DFT results

1. wurtzite GaN (P63mc), Fe on Ga's site next to O on N's site, charge 0, spin 2, about Cs symmetry: r²SCAN on HSE06 geometries total iron spin population 3.56 electrons, total gallium spin population 0.07 electrons, total nitrogen spin population 0.32 electrons, total oxygen spin population 0.05 electrons